Calculated properties

## In at the Σ11 (113)[1-10] symmetric tilt grain boundary in bcc Mo, one solute atom per 0.99 nm²
DFT (r2SCAN) results
remark: this method missed its lab check
lowest segregation energy, referenced to a substitutional site in bulk Mo (negative values favour segregation): -1.53 eV